DFT results

r²SCAN predicts that S on As's site with added H near the interface of Al2O3 on As-terminated In0.5Ga0.5As(001) (4.0 Å into the In0.5Ga0.5As from interface 1, the upper As-terminated (001) face of In0.5Ga0.5As against Al2O3) (remark: one site in one model; shallow levels aren't counted) has an equilibrium defect charge state across the full band gap of In0.5Ga0.5As of 0.00 e.